Computed values

We ran rSCAN on B2NAs (R3m) (on the lattice of B2NP) and found that its N(E) within ~0.2 eV of EF is 0.051 states/eV per atom.

When beta-Sn (No. 141) (+1% biaxial strain in the (110) plane) is calculated with PBE+SOC, the N(E) within ~0.2 eV of EF is 0.472 states/eV per atom and the Fermi-surface average of vF is 12.48 10⁵ m/s.

When VTi3Si3Ge (No. 6) (+2% biaxial strain in the (010) plane) is calculated with DFT-PBE, the N(E) within ~0.2 eV of EF is 0.631 states/eV per atom.

We ran DFT (LDA) on Cd2Zr (No. 139) and found that its N(E) within ~0.2 eV of EF is 0.632 states/eV per atom and its Fermi-surface average of vF is 5.451 10⁵ m/s.

When CSi3 (P3m1) is calculated with DFT-PBEsol, the N(E) within ~0.2 eV of EF is 0.247 states/eV per atom and the Fermi-surface average of vF is 5.553 10⁵ m/s.

We ran DFT-r2SCAN on VHfSi4 (No. 38) (at 10 GPa) and found that its N(E) within ~0.2 eV of EF is 0.505 states/eV per atom.

We ran LAK on Ga3ZrIr4 (No. 229) (on the lattice of Ir4AlGa3) and found that its N(E) within ~0.2 eV of EF is 0.581 states/eV per atom.

We ran PW91 on Fe4Co3 (R-3m) and found that its N(E) within ~0.2 eV of EF is 1.239 states/eV per atom, its spin polarisation in the vicinity of the Fermi level is -51.68 % and its maximum spin magnetic moment on a single atom is 2.496 Bohr magnetons.

We ran vdW-DF-cx on CuLi (No. 166) and found that its N(E) within ~0.2 eV of EF is 0.324 states/eV per atom and its Fermi-surface average of vF is 9.093 10⁵ m/s.

When Sn2NF4Cl (No. 47) is calculated with DFT-PBEsol, the N(E) within ~0.2 eV of EF is 0.602 states/eV per atom.

When PdS2 (No. 194) is calculated with r2SCAN+rVV10 (remark: doubtful), the N(E) within ~0.2 eV of EF is 0.282 states/eV per atom.

When NbFePb2O6 (No. 123) (+1.6% biaxial strain in the (001) plane, other dimensions held) is calculated with SCAN, the N(E) within ~0.2 eV of EF is 0.098 states/eV per atom, the spin polarisation in the vicinity of the Fermi level is -59.62 % and the maximum spin magnetic moment on a single atom is 4.130 Bohr magnetons. As measured, unstrained PbFe0.5Nb0.5O3 (alloy, rhombohedral perovskite, R3) has an ordered moment of 2.55 μB (polycrystal, for Fe, 4.2 K, neutron diffraction).